First-principles data

PBEsol on HSE06 geometries predicts that C on Si's site next to a vacancy of Si in 3C-SiC (F-43m) (3C polytype, charge -1, spin 3/2, about Cs symmetry, nucleus: Si with 4 C at 1.83 to 1.94 Å, 3.51 Å from the atom with the most spin, mean of 2 alike) (remark: the isotropic part lacks core polarization) has a Fermi-contact hyperfine coupling a for silicon-29 of 6.25 MHz and a ²⁹Si anisotropic HFCC A_aniso (A∥ = A_iso + 2A_aniso) of -0.22 MHz.